Calculated properties

Q: What does r2SCAN+rVV10 give for dimercury oxide (Hg₂O) [P6₁22]?
A: The net magnetization is 0.00 μ_B/atom.